DFT results

compound  symmetry  case  method  result
α-Al2O3  R-3c  C on Al's site next to a vacancy of Al, charge +3, spin 5/2, about C1 symmetry  HSE06  total spin population on the Al atoms -0.09 electrons; total spin population on the C atoms 0.00 electrons; total spin population on the O atoms 5.09 electrons
wurtzite AlN  -  substitutional Ge impurity at the N site (GeN), 0 charge state, S = 1/2, symmetry close to C1  r2SCAN on HSE06 geometries  total spin population on the Al atoms 0.25 electrons; total spin population on the Ge atoms 0.45 electrons; total spin population on the N atoms 0.30 electrons